With r²SCAN, we obtain for TiPd14Sn intermetallic (space group P4/mmm) a reflectance (450 nm) of 64 %, a reflectance (550 nm) of 67 %, a reflectance (633 nm) of 68 % and a reflectance (650 nm) of 69 %. Calculations on BaNi2In5 intermetallic (space group Immm) with r²SCAN yield a shear modulus of 36.4 GPa, a Young's modulus of 91.2 GPa, a Poisson ratio of 0.25, a density of 7.51 g/cm³, a hydrostatic bulk modulus of 60.7 GPa and a universal anisotropy index of 0.21. Calculations on CaPuI6 (space group R-3) with r2SCAN+rVV10 yield an electron density of states mass of 3.8 m_e, an effective density of conduction states at 300 K of 1.8e+20 per cm³, a distance to the next conduction band of its spin of 0.17 eV, a distance to the conduction bottom of the other spin of 1.56 eV, a hole mass of 2.8 m_e and a hole density of states mass of 2.6 m_e. Calculations on K2WBr2Cl4 (space group I4/m) with r2SCAN+U+rVV10 yield an electron mass (in the ab plane) of 1.5 m_e. With r2SCAN+U, we obtain for the cerium niobium oxide Ce5Nb2O12 (space group C2/m) an electron density of states mass of 4.2 m_e, an effective density of conduction states at 300 K of 2.2e+20 per cm³, a distance to the next conduction band of its spin of 0.37 eV, a hole density of states mass of 25 m_e, an effective density of valence states at 300 K of 3.2e+21 per cm³ and a distance to the next valence band of its spin of 0.00 eV. Calculations on the mercury niobium fluoride Hg3NbF6 (space group P-31m) with r2SCAN+rVV10 yield a volume of 16.4 Å³ per atom. Calculations on the potassium manganese sulfide K6MnS4 (space group P63mc) with r2SCAN+rVV10 yield a mean Bader charge (K) of 0.78 e, a mean Bader charge (Mn) of 1.13 e and a mean Bader charge (S) of -1.46 e. Calculations on ZnTa2O6 (zinc tantalate) (space group P42/mnm) with HSE yield a calculated band gap of 4.51 eV. As measured, ZnTa2O6 (Pbcn) has a band gap of 4.36 eV.